First-principles data

CuPt6Sb [P4/mmm] | r2SCAN | reflectance (450 nm) 64 % | reflectance (550 nm) 65 % | reflectance (633 nm) 67 % | reflectance (650 nm) 67 %
Y6Si2AsS3 [C2/m] | r2SCAN | reflectance (450 nm) 31 % | reflectance (550 nm) 33 % | reflectance (633 nm) 35 % | reflectance (650 nm) 35 %
ordered RhIn0.25Ga0.75 [I4/mmm] | r2SCAN | reflectance (450 nm) 48 % | reflectance (550 nm) 46 % | reflectance (633 nm) 47 % | reflectance (650 nm) 48 %
Rh2La2Ca3 [C2/m] | r2SCAN | reflectance (450 nm) 45 % | reflectance (550 nm) 51 % | reflectance (633 nm) 52 % | reflectance (650 nm) 52 %